The (001) surface of scheelite-type CsTcO4 (space group I41/a) (10.4 Å film) was studied in DFT-r2SCAN, where its E_vac − E_CBM equals 3.66 eV.